First-principles data

tin lead germanide Sn2Pb3Ge5 in I-4m2 by PBE → formation enthalpy 0.2 eV per atom
Zr2HfSnTe8 in P2/m by r²SCAN (remark: doubtful: it includes the strain energy of another functional's geometry) → formation enthalpy -0.8 eV per atom
CrTiCN in Pmmm, +1.5% shear strain between [010] and [001] by r²SCAN → calculated VBM–CBM gap 0.0 eV
aluminum gallium phosphide Al3GaP4 in P-43m, under biaxial strain of +1.6% in the (111) plane by GW (G0W0@PBEsol) → calculated E_g^dir 2.099 eV
MgGeO3 in R32, +0.8% biaxial strain in the (11-20) plane by mBJ → CBM effective mass 0.40 m_e
LiAg2Bi in Fm-3m by PBEsol → formation enthalpy -0.1 eV per atom
KLi2PS4 in I-42m by PBE → formation enthalpy -1.0 eV per atom
cadmium zinc oxide CdZn5O6 in P3m1, (0001) biaxial strain, ε_∥ = -1.5%, ε_⊥ = 0 by PET-OMat-S (machine-learned potential) → strain energy 5.002 meV per atom, mean in-plane stress σ_∥ (positive = tensile) -4.167 GPa